Calculated properties

With r2SCAN+rVV10, we obtain for a dangling bond of N3≡Ga• type near the SiO₂ interface with both polar faces of GaN (0.7 Å into the GaN from interface 1, the Ga face, (0001), of GaN against SiO2, total charge 0, reaction: among the atoms of Ga-F + H2O, a step that breaks Ga-F, Ga-O and Ga-O and forms Ga-O, Ga-O and Ga-F) (remark: one path at one site in one model; not checked against measurements) an energy of the initial state relative to the neutral passivated site alone and H2O in the gas of -0.40 eV and an energy of the final state relative to the neutral passivated site alone and H2O in the gas of -1.86 eV.